Computed values

AlB₄Mo (space group P6/mmm) | GGA-PBEsol | ab-plane ρ × λ 8.653 10⁻¹⁶ Ω m² | ρ0λ along c 8.329 10⁻¹⁶ Ω m² | VRH Poisson's ratio 0.251 | polycrystalline P-wave velocity 8.951 km/s | transverse wave speed cT in a polycrystalline solid 5.164 km/s | elastic Debye temperature θD 835.3 K
CaY3 (space group P4/mmm) | r²SCAN | ab-plane ρ × λ 18.63 10⁻¹⁶ Ω m² | ρ0λ along c 18.65 10⁻¹⁶ Ω m² | relative energy E_rel (reference: P6̄m2 structure) 34.31 meV atom⁻¹
PtRh₂Ti₃ (space group P4/mmm) | GGA-PBEsol | ab-plane ρ × λ 7.476 10⁻¹⁶ Ω m² | ρ0λ along c 6.917 10⁻¹⁶ Ω m² | VRH Poisson's ratio 0.367 | polycrystalline P-wave velocity 5.324 km/s | transverse wave speed cT in a polycrystalline solid 2.438 km/s | elastic Debye temperature θD 334.4 K
CuLaSi (space group P6̄m2) | GGA-PBEsol | ab-plane ρ × λ 19.52 10⁻¹⁶ Ω m² | ρ0λ along c 33.58 10⁻¹⁶ Ω m²
YAu3B2 (space group P6/mmm) | GGA-PBEsol | ab-plane ρ × λ 11.93 10⁻¹⁶ Ω m² | ρ0λ along c 7.102 10⁻¹⁶ Ω m² | VRH Poisson's ratio 0.357 | polycrystalline P-wave velocity 4.282 km/s | transverse wave speed cT in a polycrystalline solid 2.020 km/s | elastic Debye temperature θD 273.5 K
PtRu (space group R3̄m) | r²SCAN | ab-plane ρ × λ 4.354 10⁻¹⁶ Ω m² | ρ0λ along c 3.767 10⁻¹⁶ Ω m²
ordered Hf₀.₅Zr₁.₅Au (space group P4mm) | GGA-PBEsol | ab-plane ρ × λ 19.73 10⁻¹⁶ Ω m² | ρ0λ along c 19.75 10⁻¹⁶ Ω m² | VRH Poisson's ratio 0.335 | polycrystalline P-wave velocity 4.191 km/s | transverse wave speed cT in a polycrystalline solid 2.090 km/s | elastic Debye temperature θD 255.7 K
AuCaZn₂ (space group R3m) | DFT-LDA | ab-plane ρ × λ 8.940 10⁻¹⁶ Ω m² | ρ0λ along c 13.09 10⁻¹⁶ Ω m²
Ag₂AlLa₂Si (space group P3m1) | GGA-PBEsol | ab-plane ρ × λ 18.46 10⁻¹⁶ Ω m² | ρ0λ along c 27.10 10⁻¹⁶ Ω m² | VRH Poisson's ratio 0.320 | polycrystalline P-wave velocity 4.148 km/s | transverse wave speed cT in a polycrystalline solid 2.134 km/s | elastic Debye temperature θD 248.1 K
BaPPd (space group P6̄m2) | r²SCAN | ab-plane ρ × λ 12.64 10⁻¹⁶ Ω m² | ρ0λ along c 170.0 10⁻¹⁶ Ω m²
Ta2W2Ag (space group I4/mmm) | GGA-PBEsol | ab-plane ρ × λ 9.555 10⁻¹⁶ Ω m² | ρ0λ along c 19.83 10⁻¹⁶ Ω m² | VRH Poisson's ratio 0.396 | polycrystalline P-wave velocity 4.165 km/s | transverse wave speed cT in a polycrystalline solid 1.728 km/s | elastic Debye temperature θD 227.4 K
In₂Rh₂Sn (space group P3̄m1) | GGA-PBEsol | ab-plane ρ × λ 10.90 10⁻¹⁶ Ω m² | ρ0λ along c 17.42 10⁻¹⁶ Ω m² | VRH Poisson's ratio 0.324 | polycrystalline P-wave velocity 4.640 km/s | transverse wave speed cT in a polycrystalline solid 2.366 km/s | elastic Debye temperature θD 296.6 K
Ni₂SbSn (space group P6̄m2), -1.2% isotropic strain within the (0001) plane | GGA-PBEsol | ab-plane ρ × λ 7.994 10⁻¹⁶ Ω m² | ρ0λ along c 14.29 10⁻¹⁶ Ω m² | E_strain 2.976 meV atom⁻¹ | average in-plane stress (tensile positive) -2.316 GPa
InMgNi (space group I4mm), with the lattice vectors of MgPtIn | GGA-PBEsol | ab-plane ρ × λ 10.88 10⁻¹⁶ Ω m² | ρ0λ along c 13.26 10⁻¹⁶ Ω m²
Cu₂NbRu (space group P4/mmm), with the lattice vectors of NbRuIr₂ | GGA-PBEsol | ab-plane ρ × λ 8.824 10⁻¹⁶ Ω m² | ρ0λ along c 19.01 10⁻¹⁶ Ω m²
Cd₅La (space group P6/mmm) | GGA-PBEsol | ab-plane ρ × λ 21.41 10⁻¹⁶ Ω m² | ρ0λ along c 14.97 10⁻¹⁶ Ω m² | VRH Poisson's ratio 0.296 | polycrystalline P-wave velocity 3.592 km/s | transverse wave speed cT in a polycrystalline solid 1.933 km/s | elastic Debye temperature θD 224.8 K
InMgPdTi (space group P4mm) | GGA-PBEsol | ab-plane ρ × λ 17.32 10⁻¹⁶ Ω m² | ρ0λ along c 9.760 10⁻¹⁶ Ω m² | VRH Poisson's ratio 0.311 | polycrystalline P-wave velocity 4.363 km/s | transverse wave speed cT in a polycrystalline solid 2.285 km/s | elastic Debye temperature θD 291.2 K
Cu₂Mg₃Sr (space group P6/mmm) | GGA-PBEsol | ab-plane ρ × λ 13.80 10⁻¹⁶ Ω m² | ρ0λ along c 8.062 10⁻¹⁶ Ω m² | VRH Poisson's ratio 0.289 | polycrystalline P-wave velocity 4.488 km/s | transverse wave speed cT in a polycrystalline solid 2.446 km/s | elastic Debye temperature θD 291.6 K
AlCdPt₂ (space group P4/mmm), with the lattice vectors of Pt₂CdZn | GGA-PBEsol | ab-plane ρ × λ 14.72 10⁻¹⁶ Ω m² | ρ0λ along c 9.907 10⁻¹⁶ Ω m²
BaCu₂Pt₃ (space group P6/mmm) | GGA-PBEsol | ab-plane ρ × λ 18.89 10⁻¹⁶ Ω m² | ρ0λ along c 22.54 10⁻¹⁶ Ω m² | VRH Poisson's ratio 0.305 | polycrystalline P-wave velocity 4.195 km/s | transverse wave speed cT in a polycrystalline solid 2.220 km/s | elastic Debye temperature θD 284.1 K
Ge₂IrNi₂Pt (space group P4mm) | GGA-PBEsol | ab-plane ρ × λ 16.63 10⁻¹⁶ Ω m² | ρ0λ along c 15.16 10⁻¹⁶ Ω m² | VRH Poisson's ratio 0.394 | polycrystalline P-wave velocity 4.636 km/s | transverse wave speed cT in a polycrystalline solid 1.936 km/s | elastic Debye temperature θD 276.0 K
GaIr₂SiSr₂ (space group P4mm) | GGA-PBEsol | ab-plane ρ × λ 21.83 10⁻¹⁶ Ω m² | ρ0λ along c 18.70 10⁻¹⁶ Ω m² | VRH Poisson's ratio 0.189 | polycrystalline P-wave velocity 3.577 km/s | transverse wave speed cT in a polycrystalline solid 2.215 km/s | elastic Debye temperature θD 257.6 K
AuCuMg₂ (space group P4/mmm), with the lattice vectors of Mg₂AuAg | r²SCAN | ab-plane ρ × λ 9.485 10⁻¹⁶ Ω m² | ρ0λ along c 9.452 10⁻¹⁶ Ω m²
AlMgPt₂ (space group P4/mmm) | r²SCAN | ab-plane ρ × λ 14.63 10⁻¹⁶ Ω m² | ρ0λ along c 11.43 10⁻¹⁶ Ω m²